## (2×1)-reconstructed Si(001) with all other surface sites left bare, band of the Ge-H stretch of GeH bonded to Ge and two Si (one mode per cell) at the reacting site before the step Cl* + H* → HCl(g) (at the two atoms of one dimer (Ge-Cl and Ge-H)), A_cell = 2.4 nm²
rev-vdW-DF2 results
d_avg of the bonds involved in the stretching mode: 1.549 Å

## α-cristobalite SiO2(101) surface with 4.9 single silanol groups per nm², band of the Si-O stretch of OH bonded to Si (mixed with the bend of OH bonded to Si; motion of the slab's own bonds; 3 modes per cell) at the reacting site before the step O-H* + Mo(NtBu)2(NMe2)2 → O-Mo(NtBu)2(NMe2)* + HNMe2, A_cell = 1.6 nm²
rev-vdW-DF2 results
d_avg of the bonds involved in the stretching mode: 1.645 Å

## bare β-Si3N4(0001), band of the N-C stretch of CH3 bonded to N (mixed with the rock of CH3 bonded to C; the higher in wavenumber of 2 such; one mode per cell) at the reacting site after the step Hf(NEtMe)4 → Hf(NEtMe)3* + NEtMe*, 1.5 nm² cell
r2SCAN+rVV10 results
remark: the product may have lower forms
d_avg of the bonds involved in the stretching mode: 1.455 Å
Cartesian interatomic force constant along the bond: 20.1 eV/Å²
relative contribution of the named vibration to the band: 18 %

## a-Al2O3 surface at a coverage of 7.2 F atoms per nm², band of the antisymmetric Al-F stretch of F bonded to two Al (mixed with the motion of the slab's own bonds; one mode per cell), A_cell = 1.1 nm²
rev-vdW-DF2 results
remark: one small patch, and a learned potential made the glass
d_avg of the bonds involved in the stretching mode: 1.800 Å